First-principles data

[DFT (r2SCAN)] La2Ni4AlSn3 in P-4m2: bare plasma frequency ωpl = 3.92 eV, root mean square (RMS) electron velocity on the Fermi surface = 4.02 ×10⁵ m/s, interconnect figure of merit ρλ = 14.1 ×10⁻¹⁶ Ω m², minimum plasma frequency = 2.96 eV, highest plasma frequency ωp in any direction = 4.32 eV, ρλ along the most favorable axis = 11.3 ×10⁻¹⁶ Ω m²
[DFT (r2SCAN)] SrIn₂ in Imma: orbital-resolved DOS at EF for Sr 4d (eV⁻¹ per Sr atom) = 0.26, orbital-resolved DOS at EF for In 5s (eV⁻¹ per In atom) = 0.054, orbital-resolved DOS at EF for In 5p (eV⁻¹ per In atom) = 0.21
[DFT (r2SCAN)] YScAuZn in F4̄3m: DOS at the Fermi level (SOC included) = 0.65 per eV per atom
[r2SCAN+rVV10] C17H15NO2 in P-1: 2p orbital population per C atom (occupied states) = 2.8, centroid of the occupied C 2p PDOS (E_VBM = 0) = -5.02 eV, 1s orbital population per H atom (occupied states) = 0.7, centroid of the occupied H 1s PDOS (E_VBM = 0) = -5.72 eV, 2p orbital population per O atom (occupied states) = 4.4, centroid of the occupied O 2p PDOS (E_VBM = 0) = -3.96 eV
[DFT (r2SCAN)] ScAu₈Ga₂ in C2/m: Ga quadrupolar coupling constant CQ (absolute value) = 22.5 MHz, highest nuclear quadrupole resonance frequency of gallium = 11.8 MHz
[DFT (r2SCAN)] Be₂SnSiP₄ in I4̄: splitting of the top two valence bands = 0.00 eV
[hybrid DFT (HSE06)] CaMnO2 in Pmmn: largest unsigned sphere-projected magnetic moment among manganese sites = 4.26 μ_B
[r2SCAN shifted to the HSE06 gap] CaAuP in Pnma: refractive index along the a axis at 589 nm = 5.08, refractive index along the b axis at 589 nm = 3.96, refractive index along the c axis at 589 nm = 4.31